Calculated properties

We ran DFT-PBEsol on FeHfGe in P4/nmm and found that its lowest optical phonon at the zone centre (negative if imaginary) is 88.75 cm⁻¹. When Zn6AuPd2 in P-62m is calculated with DFT-PBEsol, the lowest optical phonon at the zone centre (negative if imaginary) is 22.16 cm⁻¹. When Pb2MgS2Se in P-3m1 is calculated with DFT-PBEsol, the lowest optical phonon at the zone centre (negative if imaginary) is 50.60 cm⁻¹. When SnGe3S2Se2 in R3m is calculated with PET-OMat-S (machine-learned potential), the lowest optical phonon at the zone centre (negative if imaginary) is 41.74 cm⁻¹. When Rb2H2Te in C2/c is calculated with PET-OMAD-S (machine-learned potential), the lowest optical phonon at the zone centre (negative if imaginary) is -183.9 cm⁻¹. When ordered V2In0.5Al0.5C in P-6m2 is calculated with DFT-PBEsol, the lowest optical phonon at the zone centre (negative if imaginary) is 83.89 cm⁻¹. When Al3Ni2Ru3Ti2 in C2/m is calculated with MACE-MPA-0 (machine-learned potential), the lowest optical phonon at the zone centre (negative if imaginary) is 117.1 cm⁻¹. When CdPb3SSe3 in Imm2 is calculated with rVV10, the lowest optical phonon at the zone centre (negative if imaginary) is 25.79 cm⁻¹. We ran SevenNet-0 (machine-learned potential) on AuZr4As in P4/mcc and found that its lowest optical phonon at the zone centre (negative if imaginary) is 13.01 cm⁻¹. When Co4Rh in I4/mmm is calculated with DFT-PBEsol, the lowest optical phonon at the zone centre (negative if imaginary) is 119.9 cm⁻¹. We ran DFT-PBEsol on AgZn2GaS4 in I-42m and found that its lowest optical phonon at the zone centre (negative if imaginary) is 58.24 cm⁻¹. When InAg6Sr2 in P-3m1 is calculated with DFT-PBEsol, the lowest optical phonon at the zone centre (negative if imaginary) is 64.08 cm⁻¹.